At the r2SCAN+D3(BJ) level, C4H10O in P1 shows an electron band mass of 1.97 mₑ.

According to r2SCAN+rVV10, C18H8B2N4O4 in P-1 (at 2 GPa) (remark: doubtful) has an electron band mass of 2.10 mₑ.